sapphire (aluminium oxide), aluminum-site platinum, charge +1 | r²SCAN | distance from Pt to O (the 3 nearest O) 1.99 Å | stretching force constant between Pt and O (the 3 nearest O) 16.5 eV/Å² | distance from Pt to O (the 4th to 6th nearest O) 2.00 Å | stretching force constant between Pt and O (the 4th to 6th nearest O) 15.2 eV/Å²
MgO [Fm-3m], Pt on Mg's site, charge +2 | HSE06 | distance from Pt to O (the 6 nearest O) 2.03 Å | stretching force constant between Pt and O (the 6 nearest O) 12.9 eV/Å²